Computed values

* MgZn3Se4 (space group P-43m), Ta_i, an ordered alloy: r²SCAN (remark: the spin is unsure; a lower state may be missing) Ta site-projected magnetic moment inside the PAW augmentation sphere, defect charge +4 0.53 μB, Ta site-projected magnetic moment inside the PAW augmentation sphere, defect charge +3 1.24 μB, Ta site-projected magnetic moment inside the PAW augmentation sphere, defect charge +2 1.73 μB, Ta site-projected magnetic moment inside the PAW augmentation sphere, defect charge +1 1.25 μB